First-principles data

Calculations on Co(CO)3(NO) adsorbed on a free monolayer of MoS2 (coverage 0.72 per nm², intact) with r2SCAN+rVV10 (remark: not checked against measurements) yield a ΔE_ads (negative means binding) of -0.40 eV.
Calculations on an O atom (neighbours Zn at 1.90 Å (which has 4 O), Zn at 1.91 Å (4 O), Zn at 1.97 Å (4 O); 3.0 Å from the defect) at an O vacancy holding one H (charge -1; as H on metal; the missing O was bonded to 2 Ga and 1 Zn; nearest metals Ga at 1.6 Å, Zn at 2.0 Å, In at 3.0 Å, Zn at 3.2 Å and Zn at 3.4 Å) in a-InGaZnO (In:Ga:Zn = 1:1:2) with HSE06 on r2SCAN geometries (remark: such values missed their lab check; a learned potential made the glass; it may ionize in a larger cell; metals trap two of the electrons, and in HSE06 such forms are almost never as stable as charge +1; includes a lasting rearrangement of the glass) yield a C_Q(¹⁷O) of 4.76 MHz and an electric-field-gradient (EFG) asymmetry η of 0.38.
Calculations on tricarbonyl(2,3-dimethylbutadiene)ruthenium adsorbed on amorphous HfO2 with 6.7 OH per nm² (1.19 nm² cell) with transition-state theory on ωB97M-V//r2SCAN+rVV10 (remark: not checked against measurements; one patch of a glass that a learned potential made) yield an Arrhenius parameter Ea of molecular desorption at 250 °C of 1.07 eV, a log10 of the rate coefficient for molecular desorption in s⁻¹ at 150 °C of 5.5, a log10 of the rate coefficient for molecular desorption in s⁻¹ at 250 °C of 8.0, a log10 of the rate coefficient for molecular desorption in s⁻¹ at 350 °C of 9.7 and a log10 of the rate coefficient for molecular desorption in s⁻¹ at 450 °C of 10.8.
With r2SCAN+SOC + Boltzmann transport with a constant relaxation time, we obtain for NaTl-type LiIn (r2SCAN lattice parameters and atomic positions) (remark: the same calculation in r2SCAN missed its lab check on Hall coefficients for a constant mean free path; the lattice has imaginary phonons at 295 K in one or more functionals; the mean Hall coefficient's sign depends on the scattering that is assumed) an initial slope dρ_H/dB of the ordinary Hall resistivity at 295 K (negative if electron-like) of 36.9 ×10⁻¹⁰ m³/C.
With transition-state theory on HSE06-D3(BJ)//r2SCAN+rVV10, we obtain for the reaction N-H* + B2H6 → N-B2H5* + H2 on a-Si₂N₂O with NH₂, OH and NH surface densities of 1.7, 3.4 and 3.4 nm⁻² (1.18 nm² supercell, gas pressure 10 Pa) (remark: r2SCAN+rVV10 missed its lab check on sticking probabilities; a lower path may exist; its edge-sharing tetrahedra may be unusually reactive; one patch of a glass that a learned potential made; other bonds change too; the slab has a lower form; with estimated vibrations) a log10 of the rate constant from the adsorbed state in s⁻¹ at 250 °C of -0.5.
Calculations on the reaction Ru(acac)3* + O* → Ru(CH3C(O)CHC(CH2)O)(acac)2* + OH* on Ru(0001) precovered with 5.0 O per nm² (1.59 nm² cell, acac: acetylacetonate) with rev-vdW-DF2 (remark: this method missed its lab check on clean surfaces' barriers) yield a ΔE‡ from the separately adsorbed reactants of 1.05 eV.
With DFT-r2SCAN, we obtain for an O atom (bonded to 1 In and 2 Ga; 3.83 Å from the defect) at interstitial H (charge -1; as a hydroxyl; nearest metals Ga at 2.5 Å, In at 2.6 Å, Ga at 2.6 Å, In at 2.8 Å and Ga at 2.9 Å) in amorphous ternary oxide containing indium and gallium in a mole ratio of 1 to 2 (remark: not checked against measurements; a learned potential made the glass; metals trap two of the electrons, and in HSE06 such forms are almost never as stable as charge +1; includes a lasting rearrangement of the glass; without the cell's charged background, about 0.2 eV higher per unit of positive charge; with the core hole its sign may differ) an initial-state O 1s core-level shift (CLS) from the mean O binding energy in the defect-free film of 0.06 eV and an initial-state oxygen 1s core-electron binding energy minus that of the same atom without the defect of -0.17 eV.
With r2SCAN+rVV10, we obtain for a short-circuited Ir(111)/HfO₂(001)/Ir(111) capacitor with a polar Pca2_1 film (8-cation-layer monodomain film, abrupt interfaces, face-centered cubic iridium strained to match, cubic fluorite as the polarization reference) (remark: not checked against measurements) a min. principal electrode strain for lattice matching to the film (tensile > 0) of -4.0 % and an algebraically larger principal strain of the electrode made commensurate with the film (compression negative) of 6.4 %.
Calculations on the gas-phase reaction AlMe3(py) → AlMe3 + pyridine (py: pyridine) with PBE0-D3(BJ) (remark: this method missed its lab check) yield a bond dissociation enthalpy at 298 K of 109.4 kJ mol⁻¹ and a molar reaction entropy Δ_rS_m at 298 K and 1 bar of 167 J/(mol K).
With ωB97X-D3(BJ), we obtain for gaseous Li(OH) (name: hydroxolithium) a mode 1 harmonic frequency (4 modes sorted low to high) of 399 1/cm, a mode 2 harmonic frequency (4 modes sorted low to high) of 409 1/cm, a mode 3 harmonic frequency (4 modes sorted low to high) of 970 1/cm and a mode 4 harmonic frequency (4 modes sorted low to high) of 4042 1/cm.
With ωB97M-V/SMD//B3LYP-D4, we obtain for the oxidation of the Ge–H bond in the SiGe cluster model Ge(SiH₃)₃–H by H₂O₂ in aqueous solution (one-step oxidation, [etchant] = 1 M, 3 extra explicit H2O) (remark: this method missed its lab check; B3LYP-D4 and ωB97M-V disagree, so the saddle may be misplaced; probably too high, as this functional overestimates saddles with a long O-O bond; ωB97M-V's barriers for Ge and SiGe are far above those from measured etch rates) a maximum Gibbs energy rise from the reactants or any minimum to a later transition state at 25 °C of 161.7 kJ mol⁻¹, a per-bond log10 TST rate (rate in s⁻¹) for 1 M etchant at T = 25 °C of -15.5 and a log_10 of the second-order transition-state theory rate constant per bond in M⁻¹ s⁻¹ (25 °C, dilute limit) of -15.5.
Calculations on an aluminum-on-arsenic antisite defect in zinc-blende AlAs (space group F4̄3m, no. 216) (ground-state configuration in each charge state) with DD-r2SCAN (remark: not checked against measurements) yield a one third of the trace of the isotropic elastic dipole tensor, Tr(P)/3, in the +1 charge state with the Fermi energy at the valence-band edge (positive if the defect expands the lattice) of 5.3 eV.
Calculations on the PdBr + Br⁻ channel of DEA to gaseous PdBr₂ with CCSD(T)//ωB97X-D3(BJ) (remark: not checked against measurements) yield an Eth (thermochemical, 0 K) of -1.34 eV.
With RPBE ΔSCF on r2SCAN+rVV10 geometries, we obtain for a surface Ir atom (bonded to 9 Ir, and to C of the adsorbate; 0.1 Å above the adsorbate-free surface's top heavy atom) beside intact adsorbed pyridine on adsorbate-free Ir (111) facet (adsorbed at an areal density of 0.98/nm²) (remark: its lab check passed, but had no case like this) an EB(Ir 4f7/2) (EF = 0, calibrated to one experimental line) of 60.43 eV and an iridium 4f7/2 core-electron binding energy shift (ΔCEBE) from the same level in the substrate of -0.38 eV.
Calculations on gaseous Mo(CO)3(CNMe) (name: tricarbonyl(methyl isocyanide)molybdenum) with binary-encounter-Bethe (BEB) theory on Hartree-Fock orbitals with an ωB97M-V threshold (remark: not checked against measurements; Hartree-Fock's electronic state may differ from DFT's) yield a maximum total EI cross section of 20.1 Å² and an electron impact energy at maximum σ_ion of 82 eV.
With PBEsol on HSE06 geometries, we obtain for a copper dopant on a zirconium site in m-ZrO₂ (charge +2, spin 3/2, about C1 symmetry, nucleus: Zr with 7 O at 2.04 to 2.36 Å, 2.36 Å from the atom with the most spin) (remark: hardly checked against measurements for such a metal; a lower, rearranged state exists; the ground state is unsure; the isotropic part lacks core polarization) a b(⁹¹Zr) (axial hf coupling, A∥ = a + 2b) of -0.17 MHz.